DFT results

SiHN(CH3)2(ads) → SiN(CH3)2(ads) + H(ads) on the W(110) surface by optB88-vdW//rev-vdW-DF2 (remark: not checked against measurements) → reaction energy at infinite separation of the adsorbed species -0.40 eV
loss of one H atom from adsorbed CH3CCH3 to the surface, forming CH3CCH2* and H*, on Si-terminated WSi2(112) in the tetragonal phase by r2SCAN+rVV10//rev-vdW-DF2 (remark: not checked against measurements) → reaction energy at infinite separation of the adsorbed species -0.35 eV
amorphous-phase GeO2, reaction Ge-O + HF → Ge-F + H-O of one molecule with one Ge-O bond, single site chosen for a low-energy product: bond length 1.77 Å, Ge under attack with 4 O neighbors, departing O with 2 Ge neighbors and a bond angle of 114° by r2SCAN on r2SCAN+rVV10 geometries (remark: the same calculation in r2SCAN+rVV10 missed its lab check on reaction energies; a learned potential made the glass) → ΔE_rxn (vs. free molecule + empty glass, negative = favourable) -0.86 eV
dissociation step *SiHOH → *OH + *SiH on the (10-11) facet of Ru by r2SCAN+rVV10//rev-vdW-DF2 (remark: not checked against measurements) → reaction energy at infinite separation of the adsorbed species -0.15 eV
hydroxylated monoclinic ZrO2(-111) facet bearing 4.5 bridging OH groups per square nanometer, reaction MoCl5 → MoCl4* + Cl* at a full inhibitor layer of acetic acid (bound by AcOH + OH* → C2H3O2* + H2O; 4.5 per nm²), 1.33 nm² of surface per supercell by HSE06-D3(BJ)//r2SCAN+rVV10 (remark: not checked against measurements; a surface atom is drawn up, over an unknown barrier; other bonds change too) → final-state energy with products adsorbed, relative to reactants at infinite separation -2.12 eV
splitting of surface-bound N2H4 into 2 surface-bound NH2 fragments on rhodium(111) with a pre-existing chlorine coverage of 6.0 atoms per nm², slab area 1.01 × 10⁻¹⁴ cm² per cell by r2SCAN+rVV10//rev-vdW-DF2 (remark: not checked against measurements; the slab's lower magnetic state isn't used) → reaction energy at infinite separation of the adsorbed species -0.63 eV
the reaction Al(N(CH3)2)2* + TaBr5* → Al(N(CH3)2)2Br* + TaBr4* on Al-terminated Al3Ta(110) by r2SCAN+rVV10//rev-vdW-DF2 (remark: this method puts whole depositions too far uphill) → reaction energy at infinite separation of the adsorbed species -1.69 eV
HCOO(ads) → HCO(ads) + O(ads) on the Mo(111) surface by rev-vdW-DF2 (remark: not checked against measurements) → reaction energy at infinite separation of the adsorbed species -0.33 eV
reaction AlH2(Cp)* → AlH(Cp)* + H* on Al/Ir-terminated IrAl(110) by optB88-vdW//rev-vdW-DF2 (remark: this method puts whole depositions too far uphill; a bond is so stretched that an adsorbate may be little more than its pieces) → reaction energy at infinite separation of the adsorbed species -0.01 eV
the reaction AlFI* → AlI* + F* on Al-terminated γ-TiAl(110) by rev-vdW-DF2 (remark: this method puts whole depositions too far uphill) → reaction energy at infinite separation of the adsorbed species 0.34 eV
pristine (100) surface of TiN, reaction Mo(NtBu)2(NMe2)2 → Mo(NtBu)2(NMe2)* + NMe2* (Mo(NtBu)2(NMe2)2 = bis(tert-butylimido)bis(dimethylamido)molybdenum) at a full inhibitor layer of 3-hexyne (bound by hexyne → C6H9* + ½ H2; 2.8 per nm²), less one molecule per cell,, 1.78 nm² of surface per supercell by optB88-vdW//r2SCAN+rVV10 (remark: not checked against measurements; a product has no bond to the surface, and might desorb) → final-state energy with products adsorbed, relative to reactants at infinite separation -0.50 eV
porous organosilica glass (SiCOH) with Me/Si = 2/3 (simulation cell: Si27C18O45H54), reaction Si-O + HCl → Si-Cl + H-O of one molecule with one Si-O bond, local geometry of one 1.63 Å bond selected for low product-state energy: target Si linked to 3 O and 1 C, outgoing O to 2 Si with a bridging angle of 151° by rev-vdW-DF2 on r2SCAN+rVV10 geometries (remark: the same calculation in r2SCAN+rVV10 missed its lab check on reaction energies; the glass is a bond-switching model) → ΔE_rxn (vs. free molecule + empty glass, negative = favourable) -0.23 eV
SiH2N(C(CH3)(NCH3))(CH3)* → Me-amd* + SiH2* on the Si-terminated NiSi2(111) surface, Me-amd: N,N'-dimethylacetamidinate by r2SCAN+rVV10//rev-vdW-DF2 (remark: not checked against measurements) → reaction energy at infinite separation of the adsorbed species 0.06 eV
reaction Mo(OH)* + H* → Mo* + H2O* on Mo/Si-terminated tetragonal MoSi2(110) by optB88-vdW//rev-vdW-DF2 (remark: this method puts whole depositions too far uphill) → reaction energy at infinite separation of the adsorbed species 1.05 eV
amorphous Ta2O5 with 4.7 OH per nm², reaction Hf(NMe2)4 → HfC8H24N4(H2)* (in which the surface's O-H bond parts, with what it took from the surface in brackets; Hf(NMe2)4 = tetrakis(dimethylamido)hafnium), 1.27 nm² cell by rev-vdW-DF2//r2SCAN+rVV10 (remark: not checked against measurements; one patch of a glass that a learned potential made; the slab has a lower form) → final-state energy with products adsorbed, relative to reactants at infinite separation -2.77 eV
the reaction CH2CHCC* → CHCHCC* + H* on Cu(111) by RPBE//rev-vdW-DF2 (remark: not checked against measurements) → reaction energy at infinite separation of the adsorbed species 0.98 eV
P2* -> 2 P* on Si-terminated TaSi2(10-12) by rev-vdW-DF2 (remark: not checked against measurements; the surface itself rearranges) → reaction energy at infinite separation of the adsorbed species -0.11 eV
non-crystalline SiC hydrogenated to 42 at.% H (cell formula Si40C44H60), reaction Si-CH3 + NH3 → Si-NH2 + CH4 of one molecule with one Si-CH3 bond, averaged over 3 representative bonds by r2SCAN+rVV10 (remark: this method missed its lab check on reaction energies; the glass is a bond-switching model) → final-state energy relative to the free reactant molecule and pristine glass (by-product in the gas phase, negative if exoergic) -0.75 eV
Si(100)-(2×1) with two H per dimer, one on each dimer atom, reaction Mo(cht)(CO)3 → Mo(cht)(CO)2* + CO (Mo(cht)(CO)3 = tricarbonyl(cycloheptatriene)molybdenum), 1.18 nm² of surface per supercell by rev-vdW-DF2//r2SCAN+rVV10 (remark: not checked against measurements) → final-state energy with products adsorbed, relative to reactants at infinite separation 0.57 eV, ΔE_r for non-interacting reactants going to non-interacting products 0.67 eV, E_des of the gaseous product 0.11 eV
the reaction SiCl2I* → SiClI* + Cl* on Si/Ti-terminated C54-TiSi2(131) (axes a < b < c) by optB88-vdW//rev-vdW-DF2 (remark: not checked against measurements) → reaction energy at infinite separation of the adsorbed species -1.15 eV
non-crystalline SiO2 with 4.1 surface OH groups per square nanometer, reaction O-H* + HfI4 → O-HfI3* + HI at a full inhibitor layer of butylphosphonic acid (bound by BuPO3H2 + OH* → PC4H10O3* + H2O; 3.4 per nm²), less one molecule per cell,, 1.45 nm² of surface per supercell by r2SCAN+rVV10 (remark: not checked against measurements; one patch of a glass that a learned potential made; the slab has a lower form) → final-state energy with products adsorbed, relative to reactants at infinite separation -0.64 eV
AlClF* dissociation to AlF* + Cl* on the NiAl(110) surface exposing both Al and Ni by rev-vdW-DF2 (remark: this method puts whole depositions too far uphill) → reaction energy at infinite separation of the adsorbed species 0.56 eV
a-Si3N4 with an areal density of 4.3 per nm² for NH2 and 4.3 per nm² for NH, reaction [C2F3O2]* + Hf(NMe2)4 → NMe2* + [C2F3O2]Hf(NMe2)3 (Hf(NMe2)4 = tetrakis(dimethylamido)hafnium) at a full inhibitor layer of CF3COOH (bound by CF3COOH + NH2* → C2O2F3* + NH3; 3.4 per nm²), 1.16 nm² of surface per supercell by optB88-vdW//r2SCAN+rVV10 (remark: not checked against measurements; its edge-sharing tetrahedra may be unusually reactive; one patch of a glass that a learned potential made; the slab has a lower form) → final-state energy with products adsorbed, relative to reactants at infinite separation -1.72 eV, ΔE_r for non-interacting reactants going to non-interacting products -0.96 eV
the reaction CHCNCH* → CHNC* + CH* on Ir(111) by rev-vdW-DF2 (remark: not checked against measurements) → reaction energy at infinite separation of the adsorbed species 0.04 eV